Within DFT-r2SCAN, the cubic TlCu₃S₃ (221) surface (Pm3̄n) is found to have a surface energy of 0.37 J/m2. the rhombohedral B₂CS (101̄7) surface (R3m) was studied in r2SCAN+rVV10 (remark: may be polar), where its surface energy equals 1.12 J/m2. the monoclinic Mg₁₆Hf₇ZrO₃₂ (101̄) surface (C2/m) was studied in DFT-r2SCAN, where its surface energy equals 1.03 J/m2. the columbite-type MgNb₂O₆ (311) surface was studied in r2SCAN+rVV10, where its surface energy equals 1.29 J/m2. Within r2SCAN+rVV10, the (100) surface of YNiSb (F-43m) (no spin) is found to have a surface energy of 1.50 J/m2. the monoclinic Ge₂Sb₂Se₅ (001) surface (P2₁/m) was studied in r2SCAN+rVV10, where its surface energy equals 0.15 J/m2. Within DFT-r2SCAN, the (310) surface of InRuO4 (I41md) (remark: may be polar) is found to have a surface energy of 1.14 J/m2. Within DFT-r2SCAN, the triclinic Li₂Mg₂Ag₅ (102̄) surface (P1̄) is found to have a surface energy of 0.82 J/m2. the monoclinic Hf₂TiO₆ (311) surface (P2₁/c) was studied in r2SCAN+rVV10, where its surface energy equals 1.54 J/m2. Within DFT-r2SCAN, the orthorhombic Pr₂AuP₃ (101) surface (Pnma) is found to have a surface energy of 0.88 J/m2. The (211) surface of Co3GaN (Pm-3m) was studied in DFT-r2SCAN, where its surface energy equals 1.72 J/m2. Within DFT-r2SCAN, the MgCu2-type ScFe₂ (331) surface is found to have a surface energy of 2.10 J/m2.